Calculated properties

Formula  Space group  Theory  Volume per atom [A^3/atom]
CaPt2In  P63/mmc  DFT (PBEsol)  19.9